Computed values

| crystal | space group | system | method | result |
|---|---|---|---|---|
| trigonal hafnium oxide Hf2O | #164 | - | GGA-PBEsol | D(E) averaged from about 0.2 eV below to about 0.2 eV above EF 0.246 states/eV per atom; average vF 6.401 10⁵ m/s; isotropically averaged Drude plasma energy 4.424 eV; basal-plane Drude plasma energy ħω_p 3.545 eV; Drude plasma energy ħω_p along the c axis 5.795 eV; (ρλ)_avg over directions 17.50 10⁻¹⁶ Ω m² |
| monoclinic calcium tin oxide Ca2Sn3O8 | #12 | -1% uniaxial strain along [010] | r²SCAN+D3(BJ) | average ε∞ 3.435; orientationally averaged refractive index in the long-wavelength limit 1.853 |